Simulation summary

Crystal  Space group  System  Theory  Remark  Work function φ [eV]  experiment
Sb2Te3  -  Bi substituting for Te (3-fold site) in a sheet, 1 in 21  PBE+D3  doubtful  5.0  -
α-TiCl3  -  free-standing 2D crystal, 1 monolayer  optB86b-vdW  -  5.3  -
Mn1 Nb1 (010)  Cmmm, no. 65  13.4 Å thick  LDA  doubtful  4.7  -
Al  Fm-3m  (001) surface, 6.0 Å film  PBE  -  4.4  work function 4.41 eV (fcc, (001) face)
Bi1 Ga1 Ir1 Ni1 (100)  Pmn21, no. 31  7.8 Å thick  r²SCAN+rVV10  -  4.4  -
C1 Hf1 N2 Zr2 (001)  Immm, no. 71  9.8 Å thick  PBE  -  2.5  -
ordered PtSe0.25S1.75  -  Br_S center (site 1 of 3) in a sheet, substituted fraction x = 1/21  LAK  doubtful  4.9  -
ZrTiSi2  P21/m  (010) surface, 5.6 Å film  rVV10  -  4.1  -
Nb1 W2 (100)  I4/mmm, no. 139  6.4 Å thick  PBEsol  -  4.3  -
In2Te3  -  sheet  PBE  -  5.4  -
Ni2ZnGa  -  (110) film, about 8 Å thick  LDA  -  4.8  -
Hf4 Sn1 Zn1 (010)  C2/m, no. 12  5.4 Å thick  PBEsol  -  3.7  -
orthorhombic MnCoSi (100)  Pnma, no. 62  11.4 Å thick  LDA  -  4.0  -
Ga1 Ni3 Zn2 (110)  P4/mmm, no. 123  3.9 Å thick  LDA  -  4.7  -
C1 Si2 (001)  Fd-3m, no. 227  10.1 Å thick  PBEsol  -  4.0  -
Mo1 Re1 S4  Pm, no. 6  free-standing 2D crystal, 3 layers thick  LDA  -  4.7  -